DFT results

formula	space group	system	theory	remark	result
AlH3(N(CH3)3) adsorbed on Al-terminated γ-TiAl(110) precovered with 6.6 I per nm²	-	1.37 nm² cell	rev-vdW-DF2	the layer rearranges into a higher form than its reference, and a lower one may exist; it may split as it lands; may include a further rebuilding of the surface	net adsorbate charge (Bader partitioning of the electron density) -0.09 e; work-function difference between the surface with and without the adsorbate -1.00 eV; highest unscaled harmonic adsorbate frequency ω<sub>max</sub> 3059 1/cm
acetic acid adsorbed on GaN(0001), with three F for every four top Ga atoms	-	coverage 0.95 × 10¹⁴ cm⁻², molecular state	rev-vdW-DF2//r2SCAN+rVV10	not checked against measurements; the slab has an unscreened polarization field; a bond of the surface opens	electronic adsorption energy ΔE<sub>ads</sub>, exothermic negative -1.89 eV
amorphous GaZnO_x (Ga/Zn = 1/1)	-	Zn atom (bonded to 4 O; 3.53 Å from the defect) at an O vacancy (charge 0; the missing O was bonded to 1 Ga and 2 Zn; nearest metals Ga at 1.5 Å, Zn at 1.6 Å, Zn at 1.7 Å, Zn at 3.5 Å and Zn at 3.6 Å)	LAK on r2SCAN geometries	such values missed their lab check; a learned potential made the glass	C_Q(⁶⁷Zn) 29.2 MHz
surface reaction CH<sub>3</sub>OH(ads) → CH<sub>3</sub>(ads) + OH(ads) on PF<sub>3</sub>-covered Ru(0001) (2.9 PF<sub>3</sub> per nm²)	-	cell cross-section 1.02 nm^2	optB88-vdW//rev-vdW-DF2	the same calculation in rev-vdW-DF2 missed its lab check on clean surfaces' barriers; the program warned about an electronic state	barrier height from the adsorbed reactant to the transition state 1.67 eV; activation barrier for the back reaction starting from separately adsorbed products 2.33 eV; transition-state energy referenced to the vapour-phase reactant 0.67 eV; transition-state energy relative to that on the clean surface, both referenced to the gas phase -0.21 eV
Si	Fd-3m	Ni_i at the Frank partial (vacancy type), Burgers vector 1/3⟨111⟩, line along ⟨110⟩, fault plane (111), core structure: 5/7 ring, with every atom fourfold, one defect per 15.4 Å of line	HSE06 on r2SCAN geometries	the same calculation in r2SCAN missed its lab check	segregation energy to the dislocation for charge state 0, sign chosen so that positive means attraction 0.66 eV
product complex of the vapor-phase ligand redistribution NbF<sub>5</sub> + In(CH<sub>3</sub>)<sub>3</sub> → Nb(CH<sub>3</sub>)F<sub>4</sub> + In(CH<sub>3</sub>)<sub>2</sub>F	-	in the singlet electronic state	ωB97M-V//ωB97X-D3(BJ)	not checked against measurements	ΔH(298 K) relative to separated reactants -105.5 kJ mol⁻¹
β-Si3N4(0001) with 6.0 NH2 and 6.0 NH per nm²	-	band of the scissor of NH2 bonded to Si (2 modes per cell) at the reacting site after the step N-H* + Si(nPr)(OMe)3 → N-Si(nPr)(OMe)2* + MeOH, 1.5 nm² cell	r2SCAN+rVV10	such values missed their lab check in r2SCAN+rVV10; the product may have lower forms	ω<sub>harm</sub> (lowest mode of the band) 1524 1/cm; harmonic wavenumber of the highest mode in the band 1530 1/cm
the reactant complex of the gas-phase protolysis Sc(CH3O)2Br + CH3OH → Sc(CH3O)3 + HBr	-	singlet	ωB97X-D3(BJ)	-	H–Br separation for the bond created by the reaction 2.77 angstrom; Mayer bond order (MBO) of the H–Br bond created during the reaction 0.04
amorphous SiO<sub>2</sub> surface carrying 4.1 × 10¹⁴ OH/cm²	-	band of the bend of OH bonded to Si (the highest in wavenumber of 3 such; one mode per cell) at the reacting site before the step O-H* + Hf(NEtMe)4 → O-Hf(NEtMe)3* + HNEtMe, supercell cross-section 1.5 nm²	r2SCAN+rVV10	such values missed their lab check in r2SCAN+rVV10; one small patch, and a learned potential made the glass	vibrational frequency in the harmonic approximation 1142 1/cm; harmonic wavenumber after deuteration (H → D) 856 1/cm
Br-covered Mo(100) at a coverage of 7.6 Br atoms/nm², starting from the clean surface	-	reaction Br(g) → Br(surface), 0.79 nm^2 surface supercell	rev-vdW-DF2//r2SCAN+rVV10	r2SCAN+rVV10 missed its lab check; r2SCAN+rVV10's magnetism here may be an artefact	avg. reaction energy, zero to current coverage -4.01 eV
Ta	P4<sub>2</sub>/mnm	He in an interstitial position (He<sub>i</sub>), competing low-energy geometry, He–Ta coordination number 4, d(He–nearest ideal Ta site) = 1.83 Å	DFT-r2SCAN	-	minimum He-Ta distance 1.99 angstrom
substitutional Zr replacing Hf at the monoclinic HfO<sub>2</sub> (011) twin boundary	-	charge number 0, interfacial solute concentration of one atom per 1.13 nm^2	DFT-PBEsol	not checked against measurements	minimum segregation energy over all sites, relative to a substitutional site in bulk HfO<sub>2</sub> (negative if bound) -0.07 eV